Computed values

PET-OMAD-S+D3(BJ) (machine-learned potential) run on Ti2SiN4 (space group I-42d, no. 122) finished: elastic constant C44 = 98.14 GPa, Poisson's ratio (Hill average) = 0.298, longitudinal speed of sound in a polycrystal = 8.147 km/s, transverse speed of sound in a polycrystal = 4.371 km/s, elastic Debye temperature = 666.1 K
DFT-PBEsol run on InAlPBi (space group R3m, no. 160), (0001) in-plane biaxial strain of -4.5%, no out-of-plane cell relaxation finished: density of states within about 0.2 eV of the Fermi level = 0.039 states/eV per atom, energy relative to the unstrained cell = 51.58 meV/atom, mean in-plane stress, positive in tension = -7.109 GPa
DFT-PBEsol run on Ti2CoAl3 (space group Pmm2, no. 25) finished: volume = 14.4 Å³ per atom
MACE-MPA-0 (machine-learned potential) run on W6PtAl (space group Pm-3, no. 200) finished: volume = 15.7 Å³ per atom
PET-MAD-S 1.6 (machine-learned potential) run on ZrO2 (space group Pca21, no. 29), uniaxial strain ∥ [010]: +3% finished: energy relative to the unstrained cell = 10.36 meV/atom, uniaxial stress, positive in tension = 9.784 GPa
SevenNet-l3i5 (machine-learned potential) run on Cu2FeTiSe4 (space group I-42m, no. 121) finished: formation energy = -0.41 eV per atom
DFT-PBEsol run on Hf2TiNb2N5 (space group Immm, no. 71) finished: lattice constant a = 3.109 Å, lattice constant b = 4.396 Å, lattice constant c = 15.53 Å, density = 10.34 g/cm³, mean distance to the nearest neighbour = 2.173 Å, shortest distance from Ti to its first shell of neighbours = 2.141 Å
rigid-ion Morse (force field) run on Li2TiO3 (space group C2/c, no. 15), biaxial ε_∥ = -1.6%, (001) plane finished: energy relative to the unstrained cell = 4.032 meV/atom, mean in-plane stress, positive in tension = -4.676 GPa
DFT (LDA) run on KCu2BN2 (space group I4/mmm, no. 139) finished: formation energy = -0.13 eV per atom
DFT (LDA) run on wurtzite CdSe (space group P63mc, no. 186), 6 GPa finished: mean electron effective mass = 0.06 electron masses [experiment: CdSe (wurtzite, P63mc) at ambient pressure: electron mass = 0.13 m_e (300 K)]
DFT-PBE run on Ga7P4Sb3 (space group Cm, no. 8), biaxial ε_∥ = +1.5%, (001) plane finished: volume = 24.9 Å³ per atom
DFT-HSE06 run on SnSe, 2D form, biaxial in-plane strain ε = +4.5% (remark: doubtful: the k-points may have missed a band edge, or a crossing of bands) finished: calculated smallest direct gap = 1.562 eV
mBJ run on Pb2HfZrO6 (space group P4mm, no. 99), biaxial ε_∥ = +2%, (100) plane (remark: doubtful) finished: hole mass (harmonic mean over directions) = 0.768 m_e
DFT-r2SCAN run on rock-salt GeSe, 1 GPa finished: lattice constant a = 5.590 Å, density = 5.763 g/cm³, mean distance to the nearest neighbour = 2.795 Å, shortest distance from Se to its first shell of neighbours = 2.795 Å, longest distance from Se to its first shell of neighbours = 2.795 Å, change in volume = -1.526 % [experiment: GeSe (high-temperature cubic B1, Fm-3m) at ambient pressure: a = 5.73 Å; GeSe (orthorhombic, Pnma) at ambient pressure: density = 5.6 g/cm³ (298 K)]
r2SCAN+D3(BJ) run on ZnPb3O4 (space group P4mm, no. 99), fixed ZnSn3O4 cell (remark: doubtful) finished: hole mass (harmonic mean over directions) = 0.857 m_e
DFT (LDA) run on FeHf2NbO8 (space group Cmm2, no. 35) finished: calculated band gap = 0.35 eV